Simulation summary

We ran PET-OMat-S (machine-learned potential) on CaSnTe₂ (P4/mmm) and found that its bulk modulus is 38 GPa.
When CaNiAlSi2 (I-4m2) (on the lattice of CaPdAlSi2) is calculated with r²SCAN, the lowest optical phonon at the zone centre (negative if imaginary) is 87.24 cm⁻¹.
When MgPb₂SSe₂ (P3̄m1) is calculated with MACE-MPA-0 (machine-learned potential), the elastic constant C44 is 33.62 GPa, the Poisson's ratio (Hill average) is 0.290, the longitudinal speed of sound in a polycrystal is 3.552 km/s, the transverse speed of sound in a polycrystal is 1.932 km/s and the elastic Debye temperature is 216.4 K.
We ran r2SCAN+rVV10 on WHf₃Se₈ (P6̄m2) (with the lattice vectors of WHf₃S₈) and found that its density of states within about 0.4 eV of the Fermi level is 0.189 states/eV per atom.
When Rb2BeO2 (Ibam) is calculated with GGA-PBEsol, the volume is 16.9 Å³ per atom.
When InGaAlSb2As (Cc) is calculated with r²SCAN, the formation energy is -0.31 eV per atom.
When ScPtCuIn (F4̄3m) is calculated with LDA, the volume is 16.1 Å³ per atom.
We ran LDA on SrSnS₃ (R3̄c) (remark: doubtful: it includes the strain energy of another functional's geometry) and found that its formation energy is -1.11 eV per atom.
When Ti₂PtRhCu₂Al₂ (P4̄m2) is calculated with HSE06 (remark: doubtful: the average over energy may be far from the value at the Fermi level itself, and can even change the other way), the density of states within about 0.2 eV of the Fermi level is 0.513 states/eV per atom.
When SrMgZn2Ga (Imm2) is calculated with SOGGA11, the density of states within about 0.2 eV of the Fermi level is 0.583 states/eV per atom.
When Sr₂Ni₂In₃Sn₃ (C2) is calculated with r²SCAN, the density is 6.756 g/cm³, the mean distance to the nearest neighbour is 2.701 Å, the lattice constant a is 6.615 Å, the lattice constant b is 11.13 Å, the lattice constant c is 6.631 Å and the β of the conventional cell is 91.13 °.
When MgSO₄ (I4̄) (uniaxial [001] strain of +0.5%) is calculated with GGA-PBEsol, the calculated smallest direct gap is 5.660 eV.
We ran GGA-PBEsol on MnFeAl₃ (Cmcm) and found that its formation energy is -0.27 eV per atom.
We ran GGA-PBEsol on Ti5TaIr2 (P-4m2) and found that its formation energy is -0.58 eV per atom.
We ran BLYP on V₂Nb₂CN₃ (P4mm) (remark: doubtful: it includes the strain energy of another functional's geometry) and found that its formation energy is -0.78 eV per atom.
We ran r²SCAN on SrC₂ (C2/m) and found that its mean distance from the Sr site to its 9 nearest neighbours is 2.903 Å.
We ran PET-MAD-S 1.6 (machine-learned potential) on Sc₂TiZn (P4/mmm) and found that its volume is 19.7 Å³ per atom.
When omega-phase Ti (uniaxial [11̄00] strain of -1.2%) is calculated with GGA-PBEsol, the lowest optical phonon at the zone centre (negative if imaginary) is 136.6 cm⁻¹.
We ran r²SCAN on In₄Al₂NP₅ (Pm) and found that its lattice constant a is 6.863 Å, its lattice constant b is 3.966 Å, its lattice constant c is 9.723 Å, its density is 4.280 g/cm³, its mean distance to the nearest neighbour is 2.340 Å and its β of the conventional cell is 90.30 °.
When CaWO₄ (I4₁/amd) is calculated with PET-OMAD-S (machine-learned potential), the elastic Debye temperature is 306.6 K. As measured, CaWO4 (I41/a) has a Debye temperature of 355 K.
We ran r²SCAN on GaAsS₃Se (P1) and found that its electron effective mass is 0.80 electron masses.
When ordered CaSe₀.₅Te₀.₅ (P6̄m2) is calculated with HSE06, the calculated band gap is 3.12 eV.
We ran r²SCAN on V₄GaSiC₂ (P6̄m2) and found that its density is 5.887 g/cm³, its mean distance to the nearest neighbour is 2.164 Å, its lattice constant a is 2.932 Å, its lattice constant c is 12.34 Å and its mean distance from the Si site to its 12 nearest neighbours is 2.733 Å.
We ran MACE-MPA-0 (machine-learned potential) on Ga4Si (I4/m) (remark: doubtful: it relaxed to a cell whose proportions differ from the given one's by over 8%) and found that its elastic constant C11 is 52.50 GPa, its elastic constant C12 is 54.59 GPa, its elastic constant C13 is 60.39 GPa, its elastic constant C33 is 79.38 GPa and its elastic constant C44 is 14.76 GPa.
When CsInW₂O₈ (P3̄m1) ((101̄0)-plane biaxial strain: -2%) is calculated with GGA-PBEsol, the calculated smallest direct gap is 4.600 eV.
We ran AM05 on Mg₂ZnO₃ (I4/mmm) (uniaxial [110] strain of -2.4%) and found that its energy relative to the unstrained cell is 4.443 meV/atom and its uniaxial stress, positive in tension is -6.291 GPa.
We ran HSE06 on La₃YBi₄ (Cmmm) ([100]–[001] shear strain: +4.5%) and found that its density of states within about 0.2 eV of the Fermi level is 0.084 states/eV per atom, its energy relative to the unstrained cell is 12.50 meV/atom and its shear stress is 2.542 GPa.
We ran r²SCAN on BaSr₂Tl₃S₃Cl₃ (Cm) ((001)-plane biaxial strain: -2%) (remark: without LO-TO splitting) and found that its highest zone-center phonon is 231 cm⁻¹.
When InB₄NSb₄ (R3m) is calculated with GGA-PBEsol, the lowest optical phonon at the zone centre (negative if imaginary) is 47.44 cm⁻¹.
When TaNbRh2In (Cmcm) is calculated with r²SCAN, the volume is 16.9 Å³ per atom.
When In₃Pt₂ (C2/m) is calculated with HSE06, the calculated band gap is 0.00 eV.
We ran GGA-PBEsol on In₂SiO (R3̄m) (remark: without LO-TO splitting) and found that its highest zone-center phonon is 484 cm⁻¹.